With HSE06 + SOC, we obtain for electrons in BiAlTeO6 in P312 a thermopower at 900 K for a doping level of 1e+18 cm⁻³ of -635 μV K⁻¹, a thermopower at 900 K for a doping level of 1e+19 cm⁻³ of -438 μV K⁻¹, a thermopower at 900 K for a doping level of 1e+20 cm⁻³ of -250 μV K⁻¹ and a thermopower at 900 K for a doping level of 1e+21 cm⁻³ of -101 μV K⁻¹.